When orthorhombic V₆Cu₃Ag (#38) is calculated with PBEsol (remark: doubtful: it relaxed to a cell whose proportions differ from the given one's by over 8%), the electronic density of states near the Fermi level (within about 0.4 eV) is 0.791 states/eV per atom and the alloy formation enthalpy from the I4/mmm parent compounds V₃Cu₂ and V₃Ag₂ is 25.31 meV/atom. We ran optB88-vdW on a Hg-for-Al substitution (Hg_Al) in hexagonal Zr₆RhAl₂ (#189) (substitution level 1/6) and found that its electronic density of states near the Fermi level (within about 0.4 eV) is 1.090 states/eV per atom. When a N-for-Se substitution (N_Se) in orthorhombic Pd₃Se (#63) (substitution level 1/8) is calculated with HISS, the electronic density of states near the Fermi level (within about 0.4 eV) is 0.287 states/eV per atom. We ran r²SCAN on monoclinic La₄NiPd₃Zn₂ (#8) and found that its electronic density of states near the Fermi level (within about 0.4 eV) is 0.724 states/eV per atom, its polycrystalline shear modulus in the Voigt-Reuss-Hill approximation is 20.19 GPa, its E_Hill is 55.75 GPa, its highest zone-center phonon frequency of the computed cell is 169.2 1/cm, its alloy formation enthalpy from the Immm parent compounds La₂Ni₂Zn and La₂Pd₂Zn is 3.417 meV/atom and its isotropic Poisson ratio (VRH) is 0.381. We ran r²SCAN on a Pt-for-Ag substitution (Pt_Ag) (site 2 of 8) in trigonal Ag₈CuIn₅ (#156) (doped with 4.17% platinum) (remark: doubtful: the cells may differ in a second way, such as a distortion that only some of them made, so their differences needn't come from the stated change) and found that its electronic density of states near the Fermi level (within about 0.4 eV) is 0.290 states/eV per atom. We ran BLYP on tetragonal Ni₂AlO₄ (#141) and found that its electronic density of states near the Fermi level (within about 0.4 eV) is 0.531 states/eV per atom, its spin polarisation of the electronic states near the Fermi level is 76.67 % and its maximum spin magnetic moment on a single atom is 1.199 μB. We ran SCAN on a Cl-for-B substitution (Cl_B) in CrB-type TaB (doped with 12.5% chlorine) and found that its electronic density of states near the Fermi level (within about 0.4 eV) is 0.306 states/eV per atom. We ran r²SCAN on an In-for-W substitution (In_W) in hexagonal TiW₂NbSe₈ (#187) (doped with 12.5% indium) and found that its electronic density of states near the Fermi level (within about 0.4 eV) is 0.446 states/eV per atom. When HfTi2V2N5 (I4/mmm) is calculated with r²SCAN, the electronic density of states near the Fermi level (within about 0.4 eV) is 0.566 states/eV per atom. When a neutral Rh vacancy in Mg3TiRh4 (P4/mmm) (32-atom cell) is calculated with LDA, the electronic density of states near the Fermi level (within about 0.4 eV) is 0.415 states/eV per atom. We ran PBEsol on Sc10Ge3As3 (P-62m) and found that its electronic density of states near the Fermi level (within about 0.4 eV) is 0.744 states/eV per atom. When monoclinic SrAg₄In₈ (#12) is calculated with r²SCAN, the electronic density of states near the Fermi level (within about 0.4 eV) is 0.311 states/eV per atom.